Calculated properties

According to r²SCAN+rVV10 with HSE06 band edges, trigonal La2O3(0001) on top of cubic ZnS(111)A has a valence band offset (La2O3 relative to ZnS) of -1.32 eV and a conduction band offset (La2O3 relative to ZnS) of 0.552 eV. According to r²SCAN+rVV10 with HSE06 band edges, orthorhombic Ba2ZnSb2(011) on top of tetragonal Ca3BN3(100), fit 2 has a valence band offset (Ba2ZnSb2 relative to Ca3BN3) of 0.431 eV and a conduction band offset (Ba2ZnSb2 relative to Ca3BN3) of -0.245 eV.